First-principles data

hexagonal NaCdP (P6_3mc) was studied in LDA, where its bulk modulus equals 36 GPa.

Within r2SCAN, Hf3InN4 (Pm-3m) is found to have a Poisson's ratio (Hill average) of 0.280, a longitudinal speed of sound in a polycrystal of 5.731 km/s, a transverse speed of sound in a polycrystal of 3.166 km/s and an elastic Debye temperature of 458.7 K.

FeCoNi (I4mm) (at 16 GPa) was studied in PBE, where its lattice constant a equals 2.433 Å, its lattice constant c equals 10.54 Å, its density equals 9.232 g/cm³, its mean distance to the nearest neighbour equals 2.432 Å, its shortest distance from Fe to its first shell of neighbours equals 2.433 Å and its longest distance from Fe to its first shell of neighbours equals 2.474 Å.

wurtzite lithium chloride was studied in GW (G₀W₀@PBE), where its theoretical band gap equals 8.8 eV. In experiments on LiCl (rock salt, Fm-3m), the band gap is 9.4 eV (mostly low-temperature values).

Within PBEsol, a nanosheet of Ge2SSe (+4% uniaxial strain along a shortest lattice vector, other dimensions held) is found to have an ionization energy of 4.8 eV.

Within PBE, monoclinic TaVO5 (Pm) (at 5 GPa) (remark: doubtful) is found to have a mean electron mass of 0.82 m_e.

cubic NbWCo4 (F-43m) (-1.5% uniaxial strain along [110]) was studied in MACE-MPA-0 (machine-learned potential), where its energy relative to the unstrained cell equals 2.077 meV/atom and its uniaxial stress, positive in tension equals -3.605 GPa.

trigonal ScCu2GaO4 (P-3m1) (-1.6% uniaxial strain along [0001]) was studied in PBE+U, where its volume equals 12 Å³/atom.

Within SevenNet-0 (machine-learned potential), trigonal Cu2GaAlO4 (P-3m1) is found to have a volume of 11 Å³/atom.

Within PET-OMat-S (machine-learned potential), hexagonal TaTiN2 (P-6) is found to have a bulk modulus of 257 GPa.

tetragonal HZO (I4_1/a) was studied in PBEsol, where its theoretical band gap equals 4.3 eV.

monoclinic nickel phosphorus trisulfide (C2/m) (+3% uniaxial strain along [100]) was studied in vdW-DF-cx (remark: not the ground state; doubtful), where its energy relative to the unstrained cell equals 5.329 meV/atom and its uniaxial stress, positive in tension equals 3.349 GPa.

hexagonal SnZnS2 (P-6m2) was studied in rev-vdW-DF2, where its volume equals 28 Å³/atom.

SiGe (P1) (at 10 GPa) was studied in r2SCAN, where its volume equals 18 Å³/atom.

orthorhombic Cr3Fe3Ge2 (Amm2) was studied in PBEsol, where its volume equals 12 Å³/atom.

c-boron nitride was studied in TPSS, where its hole mass (harmonic mean over directions) equals 0.519 m_e.